Simulation summary

Crystal  Space group  System  Method  Remark  Result
gallium mononitride  -  Si incorporated on the N sublattice, charge 0, spin 1/2, about C1 symmetry  PBEsol on HSE06 geometries  -  combined contribution of all gallium atoms to the net spin magnetisation 0.24 electrons; combined contribution of all nitrogen atoms to the net spin magnetisation 0.41 electrons; combined contribution of all silicon atoms to the net spin magnetisation 0.36 electrons
InGaZnO4  P2/m  N on O's site next to Sn on Ga's site, Ga and Zn ordered in rows, charge +1, spin 1/2, on the O site with 2 Ga and 2 Zn at a mean 2.03 Å, about C1 symmetry  r2SCAN on HSE06 geometries  -  combined contribution of all gallium atoms to the net spin magnetisation -0.01 electrons; combined contribution of all indium atoms to the net spin magnetisation 0.00 electrons; combined contribution of all nitrogen atoms to the net spin magnetisation 0.79 electrons; combined contribution of all oxygen atoms to the net spin magnetisation 0.19 electrons; combined contribution of all tin atoms to the net spin magnetisation -0.01 electrons; combined contribution of all zinc atoms to the net spin magnetisation 0.03 electrons
β-gallium sesquioxide  No. 12  defect pair of an O vacancy and N incorporated on the O sublattice, charge 0, spin 1/2, on the O site with 3 Ga at a mean 1.91 Å and the O site with 4 Ga at a mean 2.01 Å, about Cs symmetry  PBEsol on HSE06 geometries  this charge is never the stable one  combined contribution of all gallium atoms to the net spin magnetisation 0.60 electrons; combined contribution of all nitrogen atoms to the net spin magnetisation 0.03 electrons; combined contribution of all oxygen atoms to the net spin magnetisation 0.37 electrons
elemental silicon  -  Ga–vacancy pair, charge 0, spin 1/2, about Cs symmetry  r2SCAN on HSE06 geometries  -  combined contribution of all gallium atoms to the net spin magnetisation 0.00 electrons; combined contribution of all silicon atoms to the net spin magnetisation 1.00 electrons
alpha-quartz silicon(IV) oxide  No. 154  defect pair of N incorporated on the O sublattice and Ga incorporated on the Si sublattice, charge +1, spin 1/2, about C1 symmetry  DD-PBE0 on HSE06 geometries  -  combined contribution of all gallium atoms to the net spin magnetisation -0.01 electrons; combined contribution of all nitrogen atoms to the net spin magnetisation 0.70 electrons; combined contribution of all oxygen atoms to the net spin magnetisation 0.29 electrons; combined contribution of all silicon atoms to the net spin magnetisation 0.01 electrons
gallium monophosphide  -  Ga vacancy, charge 0, spin 3/2, about Td symmetry  r2SCAN on HSE06 geometries  -  combined contribution of all gallium atoms to the net spin magnetisation 0.23 electrons; combined contribution of all phosphorus atoms to the net spin magnetisation 2.77 electrons
wurtzite ZnO  P63mc  Ga on Zn's site next to a vacancy of Zn, charge +1, spin 1, about Cs symmetry  PBEsol on HSE06 geometries  -  combined contribution of all gallium atoms to the net spin magnetisation 0.00 electrons; combined contribution of all oxygen atoms to the net spin magnetisation 1.73 electrons; combined contribution of all zinc atoms to the net spin magnetisation 0.27 electrons